BaPbSr$_2$Hf$_2$S$_8$ (Amm2) by r2SCAN (remark: doubtful: the cell and its end members may not have kept one structure) → enthalpy of mixing ΔH$_{mix}$ from the Cmmm end members BaSrHfS$_4$ and PbSrHfS$_4$ -3.238 meV per atom